- bare RuAl(110), Cl atom (in Cl2Si; bonded to Si, and to Ru of the surface) of reacted SiCl4 (split into Cl2Si (on Ru) and 2 × Cl (on Al and Ru)), coverage 1.00 per nm²: PBEsol ΔSCF on r2SCAN+rVV10 geometries (remark: its lab check passed, but had no case like this; other products may be lower) core-level Cl 2p3/2 binding energy (from the Fermi level, calibrated to one measured line) 199.32 eV
- gaseous Co(tmeda), name: (tetramethylethylenediamine)cobalt: ωB97M-V//ωB97X-D3(BJ) (remark: a ground state's spin is unsure; not a one-electron transition, so may not be a spectrum's first strong band) Co 4s share of the orbital emptied by vertical ionization 75 %, N 2p share of the orbital emptied by vertical ionization 6 %, share of the orbital emptied by vertical ionization that lies outside the free atoms' occupied shells 12 %, root-mean-square radius of the orbital emptied by vertical ionization 2.0 Å
- GaAs, K<sub>Ga</sub>: r2SCAN with HSE06 band edges zero phonon line (hole capture at charge -2) 0.78 eV
- PbS in Fm-3m, cation-plane coherent twin interface on (111): HSE06 on r2SCAN geometries (remark: not checked against measurements) fault energy 205 mJ/m²
- NH<sub>3</sub>* + O* → NH<sub>2</sub>* + OH* on Mo(321): harmonic transition-state theory on rev-vdW-DF2 (remark: this method missed its lab check on barriers; a lower minimum lies just before the saddle) log10 of the forward rate constant in s⁻¹ (200 °C, per site at unit coverages) 6.6, log10 of the forward rate constant in s⁻¹ (300 °C, per site at unit coverages) 7.5, log10 of the forward rate constant in s⁻¹ (400 °C, per site at unit coverages) 8.2
- Sn-doped monoclinic HfO<sub>2</sub> (P21/c) with 6.25% of cation sites substituted, epitaxially strained to the (001) plane of the polar phase at -2% biaxial strain, in its own lowest-energy orientation, single Hf<sub>30</sub>Sn<sub>2</sub>O<sub>64</sub> SQS: HSE06 on r2SCAN+rVV10 geometries (remark: not checked against measurements) calculated band gap (counting any defect levels) 5.58 eV
- gaseous Ru(allyl)2, name: bis(allyl)ruthenium: binary-encounter-Bethe (BEB) theory on Hartree-Fock orbitals with an ωB97M-V threshold (remark: not checked against measurements; Hartree-Fock's electronic state may differ from DFT's; a ground state's spin is unsure) total electron-impact ionization cross section at 8 eV 0.293 Å², total electron-impact ionization cross section at 10 eV 0.976 Å², total electron-impact ionization cross section at 12 eV 2.33 Å², total electron-impact ionization cross section at 15 eV 4.71 Å², total electron-impact ionization cross section at 20 eV 9.15 Å², total electron-impact ionization cross section at 30 eV 15.5 Å²
- GaAs (F-43m) with Bi on 3.12% of the As sites (6.9×10²⁰ cm⁻³), periodic array of neutral dopants, at the undoped r2SCAN lattice, no spin-orbit coupling: LAK on r2SCAN geometries (remark: not checked against measurements) band velocity relative to the undoped band's (corrected for the array's band folding, conduction band, at the level that one electron per dopant would reach) 1.01, spectral weight kept by the unfolded band (conduction band, at the level that one electron per dopant would reach) 97 %, share of the band on Bi (conduction band, at the level that one electron per dopant would reach) 0.9 %, share of the band on the replaced atom before doping (conduction band, at the level that one electron per dopant would reach) 1.2 %
- gas-phase dissociative ionization e⁻ + MoO2Cl2(py) → MoOCl2(py)⁺ + O + 2 e⁻, py: pyridine: r2SCAN-D4//ωB97X-D3(BJ) (remark: not checked against measurements) thermochemical threshold energy at 0 K 12.69 eV
- Si, B<sub>Si</sub>–Co<sub>i</sub> complex, charge 0, spin 1, about C3v symmetry, nucleus: Si with 1 B at 2.09 Å and 3 Si at 2.39 Å, 4.26 Å from the atom with the most spin: r2SCAN on HSE06 geometries net spin on the atom (in its Voronoi cell) -0.002 electrons
- gas-phase reaction Hf(CH3O)(MeCp)2(CH3) + SiH3OH → Hf(OSiH3)(CH3O)(MeCp)(CH3) + MeCpH, second reactant: a molecular model of a lone silanol, in its smallest model; surface modeled: silica; MeCpH: 1-methylcyclopentadiene: PBE0-D3(BJ)//ωB97X-D3(BJ) (remark: not checked against measurements) reaction enthalpy at 298 K -22.3 kJ/mol
- SiO<sub>2</sub>(101) surface (α-cristobalite) bearing 4.9 OH/nm² as single silanols, reaction O-TaCl4* + GeH4 → O-TaHCl3* + GeH3Cl (ligand swap with a co-reactant; following O-H* + TaCl5 → O-TaCl4* + HCl; the grafted Ta is bonded to one O and one OH of the surface), 1.63 nm² surface cell: rev-vdW-DF2//r2SCAN+rVV10 (remark: not checked against measurements) adsorption energy before reaction (negative if bound) -0.25 eV, reaction energy (from the separated reactants to the separated products) 0.89 eV, reaction energy (from the separated reactants to the separated products, at the best site found) 0.72 eV, reaction energy (from the separated reactants to the adsorbed products, before desorption) 0.50 eV, desorption energy of the gaseous product 0.38 eV
- 1L-MoS<sub>2</sub>, one impact of a neutral 15 eV Ar atom, incident along the normal, on a line that passes 1.44 Å from S at the top and 1.89 Å from S at the top, slab at 0 K: r2SCAN molecular dynamics (remark: one trajectory, not a mean) greatest depth of the Ar (below the host's highest atom, negative above it) -0.49 Å, closest approach of the projectile to any Mo atom 2.66 Å, closest approach of the projectile to any S atom 2.01 Å, greatest recoil energy of any of the slab's S atoms 1.59 eV, greatest recoil energy of any of the slab's Mo atoms 2.04 eV
- adsorbed Al cluster of size n = 5 on Cu(100), without surface reaction: r2SCAN+rVV10 (remark: this method missed its lab check; a larger cell may hold a lower, longer shape) energy of the heaped or upright form less the flat-lying form 0.27 eV
- aqueous half-reaction [Fe(CH3N5)(OH)(H2O)4]²⁺ + e⁻ ⇌ [Fe(CH2N5)(H2O)5]⁺, ligand, in any protonation state: 5-aminotetrazolate: ωB97M-V/SMD//B3LYP-D4 with 12 explicit outer waters (remark: the method's mean absolute error on like measurements is 0.19 V) standard reduction potential vs SHE 0.87 V
- aqueous cleavage of the Si-Si bond of SiH(OSiH3)(SiH3)-SiH3 (a cluster model of silicon's native oxide) by water, pure water, 3 explicit water molecules added, via the associative pathway: PBE0-D3(BJ)/SMD//B3LYP-D4 (remark: this method missed its lab check; the change with temperature is unreliable) log10 of the Eyring rate per bond in s⁻¹ (80 °C, in pure water) -4.1, log10 of the Eyring rate per bond in s⁻¹ (160 °C, in pure water) -2.5